DFT results

- (11-20) germanium(II) sulfide surface (R3m, no. 160), 5.6 Å thick layer: DFT-PBEsol surface formation energy 0.4 J m⁻²
- (111) AuCu3-type LaBi3 surface, 11.6 Å thick layer: LDA (VWN) (remark: doubtful: it includes the strain energy of another functional's geometry) surface formation energy 0.6 J m⁻²
- (100) Ga2AlAs3 surface (Imm2, no. 44), 10.0 Å thick layer: PET-OMAD-S (machine-learned potential) surface formation energy 0.7 J m⁻²
- (11-20) PdNi surface (R-3m, no. 166), 5.3 Å thick layer: DFT-PBEsol surface formation energy 2.1 J m⁻²
- (001) AlSc2N3 surface (I4/mmm, no. 139), 6.5 Å thick layer: DFT (LDA) (remark: doubtful: it includes the strain energy of another functional's geometry) surface formation energy 1.3 J m⁻²
- (110) FeCoB surface (Fmmm, no. 69), 7.1 Å thick layer: DFT (LDA) (remark: doubtful: it includes the strain energy of another functional's geometry) surface formation energy 3.4 J m⁻²
- (0001) phenacite-type trigermanium tetranitride surface, 4.7 Å thick layer: PET-OMat-S+D3(BJ) (machine-learned potential) surface formation energy 2.3 J m⁻²
- (010) TiPtSi2 surface (Pmn21, no. 31), 16.4 Å thick layer: PBE+rVV10L (remark: doubtful: it includes the strain energy of another functional's geometry) surface formation energy 1.9 J m⁻²
- (010) RuNiGe2 surface (Pmn21, no. 31), 5.6 Å thick layer: MS2 (remark: doubtful: it includes the strain energy of another functional's geometry) surface formation energy 2.6 J m⁻²
- (110) CoNiCdGe surface (P4mm, no. 99), 6.0 Å thick layer: MACE-MPA-0 (machine-learned potential) surface formation energy 1.0 J m⁻²
- α-cristobalite SiO2 (P41212), (001) surface, 8.7 Å film: r²SCAN+D3(BJ) (remark: doubtful: it includes the strain energy of another functional's geometry) surface formation energy 2.3 J m⁻²; vs experiment: SiO2 (phase not stated): mean surface energy 0.3 J/m²
- (010) ZnSnAsP surface (Cc, no. 9), 4.1 Å thick layer: DFT-PBEsol surface formation energy 0.6 J m⁻²
- (001) CoGa2 surface (P4/mmm, no. 123), 22.8 Å thick layer: DFT (r2SCAN) (remark: doubtful: it includes the strain energy of another functional's geometry) surface formation energy 1.3 J m⁻²
- (100) FeNiSi2 surface (P21, no. 4), 13.4 Å thick layer: DFT-PBE (remark: doubtful) surface formation energy 1.6 J m⁻²
- (010) titanium monosilicide surface (Cmmm, no. 65), 10.5 Å thick layer: WC (remark: doubtful: it includes the strain energy of another functional's geometry) surface formation energy 1.4 J m⁻²
- (11-20) tantalum monophosphide surface (P-6m2, no. 187), 6.6 Å thick layer: DFT-PBEsol surface formation energy 2.8 J m⁻²
- (11-20) BeGeAs2 surface (R3m, no. 160), 3.8 Å thick layer: WC (remark: doubtful: it includes the strain energy of another functional's geometry) surface formation energy 0.7 J m⁻²
- (11-20) Ba2OS surface (P3m1, no. 156), 9.2 Å thick layer: DFT (LDA) (remark: doubtful: it includes the strain energy of another functional's geometry) surface formation energy 0.3 J m⁻²
- MnPtSb (F-43m), (110) surface, 6.6 Å film: DFT-PBE surface formation energy 1.0 J m⁻²
- (001) NiCu5 surface (P2/m, no. 10), 6.2 Å thick layer: SevenNet-0 (machine-learned potential) surface formation energy 1.2 J m⁻²
- (110) beta′-CuZn surface, 18.8 Å thick layer: PET-OMAD-S (machine-learned potential) surface formation energy 1.3 J m⁻²
- (100) Au3CuSn4 surface (C2/m, no. 12), 16.5 Å thick layer: DFT-PBE surface formation energy 0.8 J m⁻²
- (11-20) gallium mononitride surface (R-3m, no. 166), 9.4 Å thick layer: DFT-PBEsol surface formation energy 1.7 J m⁻²
- (0001) tellurium surface (P3121, no. 152), 10.0 Å thick layer: PET-OMat-S (machine-learned potential) surface formation energy 0.3 J m⁻²
- (100) AgBiSCl2 surface (Cmcm, no. 63), 6.0 Å thick layer: PET-OMat-S (machine-learned potential) surface formation energy 0.2 J m⁻²
- (001) t-lanthanum orthoniobate surface, 8.6 Å thick layer: optB88-vdW (remark: doubtful: it includes the strain energy of another functional's geometry) surface formation energy 1.0 J m⁻²
- Li2VO3 (Cc), (010) surface, 4.2 Å film: MACE-MPA-0 (machine-learned potential) surface formation energy 1.0 J m⁻²
- (010) TaMo4 surface (Fmmm, no. 69), 4.5 Å thick layer: EAM (force field) surface formation energy 2.1 J m⁻²
- (10-10) HfNi2Sb surface (P63/mmc, no. 194), 11.0 Å thick layer: PET-OMat-S (machine-learned potential) surface formation energy 1.9 J m⁻²
- (100) CoPtGeSi surface (Pmn21, no. 31), 7.0 Å thick layer: DFT-PBEsol surface formation energy 2.0 J m⁻²
- cubic Ag2O (Pn-3m), (111) surface, 5.4 Å film: PET-OMAD-S (machine-learned potential) surface formation energy 0.6 J m⁻²
- YPtSb (F-43m), (110) surface, 6.9 Å film: DFT-PBEsol surface formation energy 1.3 J m⁻²